Computed values

Task: estimate the HSE06 result for hexagonal Sc2SbP [P6_3/mmc, No. 194].
Answer: calculated band gap 0.00 eV